First-principles data

According to WC, monoclinic Hf$_5$C$_4$N (110) [C2/m] (film thickness 12.3 Å) (remark: doubtful: it includes the strain energy of another functional's geometry) has a surface energy γ of 3.74 J/m2.
At the SevenNet-0 (machine-learned potential) level, the (110) surface of MgLa2Y [P4mm] (5.2 Å film) shows a surface energy γ of 0.43 J/m2.
According to r²SCAN, orthorhombic CuZn$_3$Ga (100) [Cmcm] (film thickness 6.4 Å) has a surface energy γ of 0.92 J/m2.
According to HSE, Na$_{Li}^{0}$ in monoclinic NaLiH$_2$S$_2$ [C2] (24 atoms per supercell, pure elements as reference) has a formation energy of 0.46 eV.
At the r2SCAN+D3(BJ)+SOC level, orthorhombic La$_4$AgAu$_3$Si$_4$ [Imm2] shows an electronic density of states near the Fermi level (within about 0.4 eV) of 0.460 states/eV per atom.
At the r²SCAN level, Zr$_{Hf}$ (site 2 of 2) in rhombohedral Hf$_2$Ta$_5$NbC$_8$ [R3m] (16.7% Zr-doped) shows an electronic density of states near the Fermi level (within about 0.4 eV) of 0.276 states/eV per atom.
At the DSH level, As$_{S}$ in rhombohedral Zn$_5$SSe$_3$Te [R3m] (1 in every 4 substituted) (remark: doubtful) shows a total magnetic moment per cell of 0.000 Bohr magnetons and a largest local spin magnetic moment μ$_{spin}$ of 0.000 Bohr magnetons.
At the r²SCAN level, Ti$_{Ga}$ in wurtzite GaAs [P6$_3$mc] (1 in every 24 substituted) shows a total magnetic moment per cell of 1 Bohr magnetons and a largest local spin magnetic moment μ$_{spin}$ of 0.809 Bohr magnetons.
According to r2SCAN+rVV10, Te$_{i}^{0}$ in rhombohedral Hf$_4$InTe$_8$ [R$\bar{3}$m] (52-atom supercell) has an electronic density of states near the Fermi level (within about 0.4 eV) of 0.334 states/eV per atom.
At the HSE level, Se$_{Te}$ (site 2 of 3) in monoclinic Sc$_5$Te$_8$ [C2/m] (1 in every 16 substituted) (remark: doubtful: it includes the strain energy of another functional's geometry) shows a substitutional energy of -0.73 eV.
According to GGA-PBEsol, WB2 [C2/m] has an electronic density of states near the Fermi level (within about 0.4 eV) of 0.276 states/eV per atom.
At the GGA-PBEsol level, V$_{Zn}^{0}$ in trigonal ZnTiF$_6$ [P$\bar{3}$1c] (48-atom supercell) shows a mean outward NN displacement Δr around the defect of 0.124 Å and a displacement d$_{max}$ of the most displaced host atom of 0.131 Å.
At the DFT-LDA level, a (010)-cut slab of AuAsTe (about 8 Å thick, orientation given in the ordered crystal's axes, with bismuth in place of the outermost arsenic) shows a workfunction of 4.37 eV.
At the r2SCAN50 level, Sb$_{S}$ (site 3 of 3) in trigonal In$_7$GaSe$_5$S$_3$ [P3m1] (1 in every 12 substituted) shows a computed E$_{LUMO}$ − E$_{HOMO}$ of 1.970 eV, a total magnetic moment per cell of 1 Bohr magnetons and a largest local spin magnetic moment μ$_{spin}$ of 0.314 Bohr magnetons.
According to PET-OMAD-S (machine-learned potential), orthorhombic NbW$_2$ [Cmmm] has an average volume per atom of 16.2 Å3/atom.
At the HSE level, a (100)-cut slab of Mn$_2$Hg$_5$ (~10 Å thick, outermost Hg replaced by Ag) shows a computed band gap of 0.00 eV.